DFT results

When Ru(chd) adsorbed on Al-terminated RuAl(100) (chd: 1,3-cyclohexadiene) is calculated with rev-vdW-DF2, the shortest interfacial Ru–Al bond, adsorbate Ru to surface Al is 2.43 Å, the minimum Ru-Ru bond length between adsorbate and surface is 2.81 Å, the r_max(Ru–C), adsorbate-internal bonds is 2.22 Å and the longest C–C bond in the adsorbed species is 1.54 Å.